Compound  Space group  System  Functional  Remark  Offset ΔQ of the potential energy curve minima for charge states +1 and 0 [amu^½ Å]  max. atomic displacement, +1/0 [Å]
4H-SiC  P6<sub>3</sub>mc  H-Ti pair (H<sub>i</sub>–Ti<sub>Si</sub>), on the quasi-cubic site of Si, net spin 0 μB at charge +1 and 1 μB at charge 0  HISS  one charge is never the lowest (negative U)  2.79  0.63